Simulation summary

formula & case & method & remark & Gibbs energy of the reactant complex relative to the separated reactants (25 °C) [kJ/mol] & Gibbs energy of the first transition state relative to the separated reactants (Hf-F forms, 25 °C) [kJ/mol] & Gibbs energy of the intermediate relative to the separated reactants (with the bond whole and a new group other than water on the metal, 25 °C) [kJ/mol] & Gibbs energy of the second transition state relative to the separated reactants (Hf-O breaks and H transfer, 25 °C) [kJ/mol] & Gibbs energy of the product complex relative to the separated reactants (25 °C) [kJ/mol] \\
\hline
aqueous-phase scission of the hafnium–oxygen bond in Hf(OH)$_3$-OHf(OH)$_3$ (a molecular model for HfO$_2$) by HF & 3 added explicit waters, c(etchant) = 1 mol/L, via initial addition of the new group to the metal & ωB97M-V/C-PCM//B3LYP-D4 & this method missed its lab check; includes the metal's uptake of water; the metal may hold too few waters; forms with a further bridge, which can be much lower, were left out & -124.1 & -94.9 & -206.6 & -137.2 & -151.1 \\